Q: What does a dielectric-dependent hybrid + SOC give for the junction between Ba0.5Pb0.5HfO3 and PbZr0.5Ti0.5O3, strained to PbZr0.5Ti0.5O3 (001) (remark: this method failed a lab check: barrier for electrons)?
A: The barrier height for electrons going from Ba0.5Pb0.5HfO3 to PbZr0.5Ti0.5O3 is -0.388 eV.

Task: estimate the HSE06 + SOC result for the junction between GaAsP (P content 75%) and AlAsP (P content 87.5%), strained to AlAs0.0625P0.9375 (001).
Answer: barrier height for electrons going from GaAs0.25P0.75 to AlAs0.125P0.875 -0.601 eV, barrier height for holes going from GaAs0.25P0.75 to AlAs0.125P0.875 0.678 eV, computed bandgap of GaAs0.25P0.75 2.073 eV and computed bandgap of AlAs0.125P0.875 2.150 eV

Task: estimate the HSE06 + SOC result for the junction between Hg0.1875Zn0.8125S0.25Se0.75 and Ge, strained to Ge (110) (remark: this method failed a lab check: barrier for electrons).
Answer: barrier height for electrons going from Hg0.1875Zn0.8125S0.25Se0.75 to Ge 0.189 eV

Q: What does HSE06 + SOC give for the junction between HgCdTe (Hg content 31.25%) and CdTe, strained to CdTe (001)?
A: The barrier height for electrons going from Hg0.3125Cd0.6875Te to CdTe is 0.405 eV, the barrier height for holes going from Hg0.3125Cd0.6875Te to CdTe is 0.166 eV, the computed bandgap of Hg0.3125Cd0.6875Te is 0.696 eV and the computed bandgap of CdTe is 1.266 eV.

Task: estimate the a dielectric-dependent hybrid + SOC result for the junction between β-AlIn0.25Ga0.75O3 and β-(Al0.375Ga0.625)2O3, strained to β-AlIn0.25Ga0.75O3 (−201).
Answer: barrier height for electrons going from β-AlIn0.25Ga0.75O3 to β-(Al0.375Ga0.625)2O3 -0.062 eV, computed bandgap of β-AlIn0.25Ga0.75O3 5.769 eV and computed bandgap of β-(Al0.375Ga0.625)2O3 5.784 eV

Experimentally, the interface of Ga0.5In0.5P with GaAs has a valence band offset of 262 meV, or 0.262 eV (GaAs's edge is the higher, film, lattice-matched, from band gap difference of 483 meV minus measured conduction band offset, infrared intersubband absorption). Experimentally, the interface of GaAs with In0.5Ga0.5P has a conduction band offset of 0.12 eV (In0.5Ga0.5P's edge is the higher).
Task: estimate the HSE06 + SOC result for the junction between GaAs and InGaP (In content 50%), strained to GaAs (001).
Answer: barrier height for electrons going from GaAs to In0.5Ga0.5P 0.175 eV, barrier height for holes going from GaAs to In0.5Ga0.5P 0.461 eV, computed bandgap of GaAs 1.304 eV and computed bandgap of In0.5Ga0.5P 1.940 eV

Q: What does HSE06 + SOC give for the junction between InAlAs (In content 18.75%) and InAlP (In content 68.75%), strained to InP (001)?
A: The barrier height for electrons going from In0.1875Al0.8125As to In0.6875Al0.3125P is -0.072 eV, the barrier height for holes going from In0.1875Al0.8125As to In0.6875Al0.3125P is 0.153 eV, the computed bandgap of In0.1875Al0.8125As is 1.753 eV and the computed bandgap of In0.6875Al0.3125P is 1.835 eV.

Q: What does HSE06 + SOC give for the junction between Si and SiGe (Ge content 46.875%), strained to Si (001)?
A: The barrier height for electrons going from Si to Si0.53125Ge0.46875 is 0.165 eV, the barrier height for holes going from Si to Si0.53125Ge0.46875 is -0.489 eV, the computed bandgap of Si is 1.123 eV and the computed bandgap of Si0.53125Ge0.46875 is 0.799 eV.

Task: estimate the a dielectric-dependent hybrid + SOC result for β-Al1.25Ga0.75O3/β-In0.25Ga1.75O3 on β-Al0.25Ga1.75O3(001).
Answer: barrier height for electrons going from β-Al1.25Ga0.75O3 to β-In0.25Ga1.75O3 -1.291 eV, computed bandgap of β-Al1.25Ga0.75O3 6.407 eV and computed bandgap of β-In0.25Ga1.75O3 4.898 eV

When the interface of AlSb with InAs is measured, the conduction band offset is 1.36 eV (in size, 298 K). When the interface of InAs with AlSb is measured, the valence band offset is 0.11 eV (AlSb's edge is the higher, 300 K).
Q: What does HSE06 + SOC give for the junction between AlSb and InAs, strained to GaSb (001)?
A: The barrier height for electrons going from AlSb to InAs is -1.388 eV, the barrier height for holes going from AlSb to InAs is 0.195 eV, the computed bandgap of AlSb is 1.456 eV and the computed bandgap of InAs is 0.263 eV.

Task: estimate the a dielectric-dependent hybrid + SOC result for the junction between LaGa0.5Sc0.5O3 and KNbO3, strained to SrSnO3 (001) (remark: this method failed a lab check: barrier for electrons).
Answer: barrier height for electrons going from LaGa0.5Sc0.5O3 to KNbO3 -3.415 eV

Task: estimate the a dielectric-dependent hybrid + SOC result for the junction between PbHf0.5Ti0.5O3 and LaAl0.5Sc0.5O3, strained to PbHf0.5Ti0.5O3 (001) (remark: this method failed a lab check: barrier for electrons).
Answer: barrier height for electrons going from PbHf0.5Ti0.5O3 to LaAl0.5Sc0.5O3 1.928 eV

Task: estimate the HSE06 + SOC result for Ge/Si0.3125Ge0.65625Sn0.03125 on Ge(001).
Answer: barrier height for electrons going from Ge to Si0.3125Ge0.65625Sn0.03125 -0.101 eV, barrier height for holes going from Ge to Si0.3125Ge0.65625Sn0.03125 0.172 eV, computed bandgap of Ge 0.716 eV and computed bandgap of Si0.3125Ge0.65625Sn0.03125 0.786 eV

Q: What does HSE06 + SOC give for the junction between Cd0.5Mg0.5S0.9375Te0.0625 and In0.375Al0.625As0.9375P0.0625, strained to InP (110) (remark: this method failed a lab check: barrier for electrons)?
A: The barrier height for electrons going from Cd0.5Mg0.5S0.9375Te0.0625 to In0.375Al0.625As0.9375P0.0625 is 0.265 eV.

Q: What does HSE06 + SOC give for the junction between In0.5Ga0.5As0.25P0.75 and InGaAs (In content 25%), strained to GaAs (001)?
A: The barrier height for electrons going from In0.5Ga0.5As0.25P0.75 to In0.25Ga0.75As is -0.285 eV, the barrier height for holes going from In0.5Ga0.5As0.25P0.75 to In0.25Ga0.75As is -0.397 eV, the computed bandgap of In0.5Ga0.5As0.25P0.75 is 1.632 eV and the computed bandgap of In0.25Ga0.75As is 0.950 eV.

Task: estimate the HSE06 + SOC result for InP0.75Sb0.25/GaSb on AlP0.125Sb0.875(001).
Answer: barrier height for electrons going from InP0.75Sb0.25 to GaSb 0.510 eV, barrier height for holes going from InP0.75Sb0.25 to GaSb -0.560 eV, computed bandgap of InP0.75Sb0.25 0.662 eV and computed bandgap of GaSb 0.612 eV

Q: What does HSE06 + SOC give for the junction between InAs and InAlAs (In content 68.75%), strained to InP (001)?
A: The barrier height for electrons going from InAs to In0.6875Al0.3125As is 0.438 eV, the barrier height for holes going from InAs to In0.6875Al0.3125As is 0.246 eV, the computed bandgap of InAs is 0.319 eV and the computed bandgap of In0.6875Al0.3125As is 1.003 eV.

Task: estimate the HSE06 + SOC result for the junction between AlAsP (P content 68.75%) and AlGaP (Al content 93.75%), strained to In0.0625Ga0.9375P (001).
Answer: barrier height for electrons going from AlAs0.3125P0.6875 to Al0.9375Ga0.0625P 0.014 eV, barrier height for holes going from AlAs0.3125P0.6875 to Al0.9375Ga0.0625P 0.242 eV, computed bandgap of AlAs0.3125P0.6875 1.990 eV and computed bandgap of Al0.9375Ga0.0625P 2.246 eV

Task: estimate the HSE06 + SOC result for AlP/GaAs0.25P0.75 on GaP(001).
Answer: barrier height for electrons going from AlP to GaAs0.25P0.75 0.599 eV, barrier height for holes going from AlP to GaAs0.25P0.75 -0.816 eV, computed bandgap of AlP 2.204 eV and computed bandgap of GaAs0.25P0.75 1.987 eV

Task: estimate the HSE06 + SOC result for the junction between AlGaSb (Al content 18.75%) and GaAsSb (Sb content 93.75%), strained to GaSb (001).
Answer: barrier height for electrons going from Al0.1875Ga0.8125Sb to GaAs0.0625Sb0.9375 -0.226 eV, barrier height for holes going from Al0.1875Ga0.8125Sb to GaAs0.0625Sb0.9375 -0.074 eV, computed bandgap of Al0.1875Ga0.8125Sb 0.800 eV and computed bandgap of GaAs0.0625Sb0.9375 0.500 eV

Task: estimate the HSE06 + SOC result for the junction between ZnCdSe (Zn content 87.5%) and ZnSTe (Te content 43.75%), strained to ZnSe (001).
Answer: barrier height for electrons going from Zn0.875Cd0.125Se to ZnS0.5625Te0.4375 0.474 eV, barrier height for holes going from Zn0.875Cd0.125Se to ZnS0.5625Te0.4375 -0.415 eV, computed bandgap of Zn0.875Cd0.125Se 2.139 eV and computed bandgap of ZnS0.5625Te0.4375 2.198 eV

Task: estimate the a dielectric-dependent hybrid + SOC result for the junction between PbSnO3 and Y0.5Bi0.5ScO3, strained to NdScO3 (001) (remark: this method failed a lab check: barrier for electrons).
Answer: barrier height for electrons going from PbSnO3 to Y0.5Bi0.5ScO3 1.383 eV

Task: estimate the HSE06 + SOC result for Zn0.1875Cd0.8125S/Al0.5625Ga0.4375As0.75P0.25 on Ge(110) (remark: this method failed a lab check: barrier for electrons).
Answer: barrier height for electrons going from Zn0.1875Cd0.8125S to Al0.5625Ga0.4375As0.75P0.25 0.837 eV

Task: estimate the HSE06 + SOC result for the junction between AlPSb (Sb content 31.25%) and Al0.6875Ga0.3125P0.625Sb0.375, strained to In0.625Al0.375P (001).
Answer: barrier height for electrons going from AlP0.6875Sb0.3125 to Al0.6875Ga0.3125P0.625Sb0.375 0.190 eV, barrier height for holes going from AlP0.6875Sb0.3125 to Al0.6875Ga0.3125P0.625Sb0.375 -0.171 eV, computed bandgap of AlP0.6875Sb0.3125 1.413 eV and computed bandgap of Al0.6875Ga0.3125P0.625Sb0.375 1.432 eV